rhombohedral NaHf3Zr6Al6C12Bi2 in R-3m by r²SCAN => D_calc 7.27 g/cm^3, decomposition energy ΔE_d (compound minus competing phases) 35 meV atom⁻¹, cohesive energy E_c 6.42 eV atom⁻¹, DOS at the Fermi level 0.21 per eV per atom